Simulation summary

r²SCAN+rVV10 run on free-standing (010) slab of monoclinic (P21/c) Hf0.5Zr0.5O2 with 6 cation layers, alternately stacked Hf and Zr planes, 2 F replacing one O at a coverage of 2 substitution(s) per 27 Å² cell on each face (remark: not checked against measurements) finished: effective coordination number in cation layer 1 (counted from the face with the higher vacuum level) = 6.5, effective coordination number in cation layer 2 (counted from the face with the higher vacuum level) = 6.7, effective coordination number in cation layer 3 (counted from the face with the higher vacuum level) = 6.7, effective coordination number in cation layer 4 (counted from the face with the higher vacuum level) = 6.7, effective coordination number in cation layer 5 (counted from the face with the higher vacuum level) = 6.7, effective coordination number in cation layer 6 (counted from the face with the higher vacuum level) = 6.8